According to r2SCAN with HSE06 band edges, the point defect As_Ta in Ta3N5 in Cmcm, orthorhombic (on the 8f site with 6 N neighbours at a mean 2.09 Å) (remark: a lower state may be missing; a charge may not be stable) has an E(+4/0) - E_VBM of 0.68 eV, an E_CBM - E(+4/0) of 1.59 eV, an E(0/-2) - E_VBM of 1.79 eV and an E_CBM - E(0/-2) of 0.48 eV.
At the DFT (r2SCAN) level, substitutional Cu on Al sites at the Al3Sc(111)/TaN(0001) interface (WC-type TaN, Ta-terminated) (one solute atom per 0.87 nm², matched at 1:4 surface cells, rotated by 0°, TaN strained by -1.6% and -1.6%) (remark: not checked against measurements; an idealized interface, with no sites tried inside the TaN) shows an E_seg,min (from a substitutional site in bulk Al3Sc, negative if bound) of 0.29 eV.
At the transition-state theory on optB88-vdW//r2SCAN+rVV10 level, the reaction O-H* + Ru(cymene)(chd) → O-Ru(chd)(cymene·H)* (Ru(cymene)(chd) = (1,3-cyclohexadiene)(p-cymene)ruthenium) at a full inhibitor layer of bis(dimethylamino)dimethylsilane (bound by SiMe2(NMe2)2 + H* → SiC4H12N* + C2H7N; 2.1 per nm²) on amorphous SiO2 with 4.1 OH/nm² (1.45 nm² cell, gas at 10 Pa) (remark: not checked against measurements; from a constrained structure, not a true saddle; one patch of a glass that a learned potential made; the product can fall back, so it assumes a further step that takes 1 s; the slab has a lower form; with estimated vibrations) shows a log₁₀ of the net reaction rate per surface site (s⁻¹) at 150 °C, side reactions ignored of -24.5, a log₁₀ of the net reaction rate per surface site (s⁻¹) at 250 °C, side reactions ignored of -22.9 and a log₁₀ of the net reaction rate per surface site (s⁻¹) at 350 °C, side reactions ignored of -21.9.
At the transition-state theory on r2SCAN+rVV10 level, the reaction [C5H7O2]* + Mo(NtBu)2(NMe2)2 → NMe2* + [C5H7O2]Mo(NtBu)2(NMe2)* (Mo(NtBu)2(NMe2)2 = bis(tert-butylimido)bis(dimethylamido)molybdenum) at a full inhibitor layer of acetylacetone (enol) (bound by Hacac + OH* → C5H7O2* + H2O; 3.6 per nm²), less one molecule per cell, on amorphous Al2O3 with 7.2 OH per nm² (1.11 nm² cell, gas at 10 Pa) (remark: not checked against measurements; a lower path may exist; crowded by its periodic images; one patch of a glass that a learned potential made; the product can fall back, so it assumes a further step that takes 1 s; the slab has a lower form; with estimated vibrations) shows a log₁₀ of the net reaction rate per surface site (s⁻¹) at 150 °C, side reactions ignored of -29.3, a log₁₀ of the net reaction rate per surface site (s⁻¹) at 250 °C, side reactions ignored of -27.5 and a log₁₀ of the net reaction rate per surface site (s⁻¹) at 350 °C, side reactions ignored of -26.4.